Simulation summary

Formula	Space group	Theory	Average nearest-neighbor distance around Se (CN = 6) [Å]
ordered Mg0.5Cd0.5Se0.75S0.25	Imm2	HSE06	2.778